Simulation summary

According to r2SCAN+U, Mn3 O11 Ta6 in P-3m1 has a largest local moment of 4.23 μ_B, a magnetization of 0.00 T and an energy by which FM order is favored over the best competing order of -19 meV per magnetic atom.
At the DFT-r2SCAN level, Cl2 Cr1 P2 Si2 in Cm shows a largest local moment of 3.41 μ_B, a magnetization of 0.00 T and an energy by which FM order is favored over the best competing order of -43.8 meV per magnetic atom.